DFT results

## Cu2HgSnS3Se (Cm)
vdW-DF2 results
E_f: -0.3 eV atom⁻¹

## InGa3As2P2 (Pmm2)
SCAN results
remark: doubtful: it includes the strain energy of another functional's geometry
E_f: -0.4 eV atom⁻¹

## ordered ScSe0.2Te0.8 (R-3m)
r²SCAN results
E_f: -1.4 eV atom⁻¹

## Nb2SnSe6 (C2/m)
HSE06 results
remark: doubtful: it includes the strain energy of another functional's geometry
E_f: -0.7 eV atom⁻¹